Simulation summary

Q: What does MS2 give for Li2HfN2 (P-3m1)?
A: The volume per atom is 9.7 Å³ per atom.

Task: estimate the revPBE+D3 result for RbKBrI (P4/mmm).
Answer: volume per atom 47.6 Å³ per atom

Q: What does DFT-PBE give for GeSiN2O (Cm)?
A: The volume per atom is 13.1 Å³ per atom.

Q: What does DFT-PBE give for Fe2PtNi9 (P4/mmm) (+2% uniaxial deformation along [100])?
A: The calculated energy band gap is 0.00 eV.

Q: What does TPSS give for laurite (RuS2) (biaxially strained by -1.5% in the (001) plane)?
A: The calculated energy band gap is 0.74 eV.
As measured, unstrained RuS2 (pyrite, Pa-3) has a band gap of 1.3 eV (indirect, approximate, optical absorption).

Task: estimate the PET-OMat-S (machine-learned potential) result for La2Co2AlAs (P4mm).
Answer: compression modulus 52 GPa

Q: What does DFT-PBEsol give for Sr2TiSnO6 (P4/m) (keeping the Sr2HfSnO6 lattice)?
A: The CBM effective mass is 0.42 m0.

Task: estimate the MACE-MPA-0 (machine-learned potential) result for ZrNi6Si6 (P6/mmm).
Answer: elastic stiffness coefficient c44 92.44 GPa, Poisson's ratio (Hill) 0.254, polycrystalline longitudinal sound velocity 7.140 km/s, transverse acoustic velocity vT in polycrystalline form 4.101 km/s and Debye temperature derived from elastic moduli 588.6 K

Q: What does DFT-PBEsol give for GaAlP2 (R3m) (keeping the GaAlAs2 lattice)?
A: The ⟨dNN⟩ is 2.454 Å and the average distance from the P site to its 4 nearest neighbors is 2.456 Å.

Q: What does DFT-PBEsol give for HfNbTi2O8 (Cmm2)?
A: The density ρ is 6.107 g/cm3, the ⟨dNN⟩ is 1.978 Å, the unit-cell parameter a is 6.619 Å, the lattice parameter b is 6.691 Å, the lattice parameter c is 6.079 Å and the average distance from the Nb site to its 6 nearest neighbors is 2.001 Å.

Q: What does DFT-PBEsol give for Ti2PtNiSi2 (Pmn2_1) (+1.5% biaxial (010) strain at constant perpendicular cell length)?
A: The electronic DOS in a window of about ±0.4 eV centered on the Fermi energy is 0.509 states/eV per atom, the E(ε) − E(0) is 8.497 meV atom⁻¹ and the half-trace of the in-plane stress tensor (compression negative) is 6.600 GPa.

Q: What does RPBE give for NaLiBa6N2 (P-6m2)?
A: The frequency of the lowest Γ-point optical mode (negative values denote imaginary frequencies) is 21.23 cm-1.

Q: What does DFT-PBE give for WMoN2 (P6_3/mmc)?
A: The elastic stiffness coefficient c33 is 753.8 GPa, the elastic stiffness coefficient c44 is 203.4 GPa, the Poisson's ratio (Hill) is 0.265, the polycrystalline longitudinal sound velocity is 7.128 km/s, the transverse acoustic velocity vT in polycrystalline form is 4.029 km/s and the Debye temperature derived from elastic moduli is 615.8 K.

Task: estimate the rVV10 result for Li2ZrMoO4 (P-6m2) (+3% biaxial (0001) strain at constant perpendicular cell length).
Answer: electronic DOS in a window of about ±0.2 eV centered on the Fermi energy 0.598 states/eV per atom

Q: What does DFT-PBE give for NbW2IrO8 (Cmmm) (+3.38% [100]/[010] shear strain) (remark: doubtful)?
A: The electronic DOS in a window of about ±0.4 eV centered on the Fermi energy is 0.487 states/eV per atom.

Task: estimate the DFT-PBE result for CrFeCN (P3m1) (biaxially strained by -1.6% in the (0001) plane).
Answer: unit-cell parameter a 3.260 Å, lattice parameter c 4.167 Å, density ρ 5.794 g/cm3, ⟨dNN⟩ 1.890 Å and min. N–1NN distance 1.883 Å

Q: What does DFT-PBEsol give for Sn3Ge7 (R3m)?
A: The E_form is 0.05 eV atom⁻¹.

Task: estimate the DFT-r2SCAN result for InAl2N3 (P6_3mc).
Answer: volume per atom 12.1 Å³ per atom

Task: estimate the GFN1-xTB (tight binding) result for wurtzite BeSe (P63mc).
Answer: volume per atom 17.0 Å³ per atom

Q: What does r²SCAN0 give for GeSi7 (Cm) (starting from the P1 structure)?
A: The calculated minimum direct band gap is 2.354 eV.

Q: What does DFT-PBEsol give for ilmenite-type MnGeO3 (R-3) (+2.4% biaxial strain in the (0001) plane) (remark: doubtful)?
A: The E(ε) − E(0) is 12.70 meV atom⁻¹.

Q: What does DFT (LDA) give for CuIn2SnO6 (P-6m2) (P = 5 GPa)?
A: The electronic DOS in a window of about ±0.2 eV centered on the Fermi energy is 0.250 states/eV per atom, the spin polarization around the Fermi energy is 57.27 % and the largest on-site spin moment is 0.556 Bohr magnetons.

Task: estimate the PBE+D3(BJ) result for In2SeS (R3m).
Answer: volume per atom 27.8 Å³ per atom

Task: estimate the PET-OMat-S (machine-learned potential) result for TaVGe2 (R-3m) (remark: not the ground state).
Answer: E_form 0.09 eV atom⁻¹